{"compound": "NiSn2", "space_group": "Fm-3m", "method": "r²SCAN", "discrepancy between the Ni d states below EF and those of Cu [eV]": 0.84}
{"compound": "Nb7Ni6 μ phase", "method": "r²SCAN", "discrepancy between the Ni d states below EF and those of Cu [eV]": 0.74}
{"compound": "LaNi2B2", "space_group": "C2/c", "method": "r²SCAN", "discrepancy between the Ni d states below EF and those of Cu [eV]": 0.43}